Computed values

According to r²SCAN, an In atom (with a share of the trapped electrons; neighbours O at 2.06, 2.42 and 2.43 Å; nearest metal Zn at 3.14 Å; 2.84 Å from the defect) at interstitial H (charge -1; as a hydroxyl; nearest metals In at 2.6 Å, In at 2.7 Å, Ga at 2.8 Å, In at 2.8 Å and In at 3.0 Å) in a-InGaZnO₄ obtained at a quenching rate of 270 K ps⁻¹ (remark: such values missed their lab check, which had only other elements; a learned potential made the glass; metals trap two of the electrons, and in HSE06 such forms are almost never as stable as charge +1; includes a lasting rearrangement of the glass) has a quadrupole coupling C_Q of ¹¹⁵In of -540 MHz and a field-gradient asymmetry η of 0.16.